H₆VO₃F₃ in No. 160 by HSE -> largest spin moment on one atom 1.538 μB